First-principles data

Compound & Symmetry & System & Functional & Remark & Result \\
\hline
Ti₂WTa₂C₅ & R-3m, no. 166 & neutral vacancy on the tantalum sublattice (VTa), 40-atom cell & DFT (PBEsol) & - & density of states within about 0.4 eV of the Fermi level 0.283 states/eV per atom \\
Co₃Si & I4/mcm, no. 140 & - & DFT (PBEsol) & - & density of states within about 0.4 eV of the Fermi level 1.322 states/eV per atom; spin polarisation near the Fermi level -20.72 %; largest spin moment on one atom 0.693 μB \\
TiRhPdCu & Pmmm, no. 47 & neutral palladium-on-titanium antisite (PdTi), 32-atom cell & r2SCAN+SOC & - & density of states within about 0.4 eV of the Fermi level 0.372 states/eV per atom \\
Hf3Ta4C7 & P1 & neutral C vacancy (site 1 of 7), 42-atom cell & DFT (PBEsol) & doubtful: it relaxed to a cell whose proportions differ from the given one's by over 8% & density of states within about 0.4 eV of the Fermi level 0.245 states/eV per atom \\